Calculated properties

AgZr2Hf (#123) by vdW-DF-cx (remark: doubtful: it includes the strain energy of another functional's geometry) → E_f -0.10 eV per atom
SrBiO3 (R-3) by r2SCAN meta-GGA → E_f -1.97 eV per atom